Calculated properties

Within r²SCAN, Al1 B1 Bi1 Pd6 (P-6, no. 174) is found to have a lattice constant a of 7.065 Å and a lattice constant c of 3.130 Å.
Within r²SCAN, a neutral O vacancy in ScInO3 (R3c) (40-atom cell, from the pure elements) is found to have a formation energy of 4.97 eV.
Within PBEsol, a (11-20)-oriented surface of B2 N1 P1 (R3m, no. 160) (film thickness 5.8 Å) is found to have an electron affinity of 4.28 eV.
Within HSE06@PBE, the C(N) defect in Ge3 N4 (I-43d, no. 220) (1-in-16 replacement) is found to have a calculated widest gap near the Fermi level of 2.169 eV, a calculated gap between filled and empty levels of 2.169 eV, a net spin moment of the cell of 1 μB and a largest spin moment on one atom of 0.236 μB.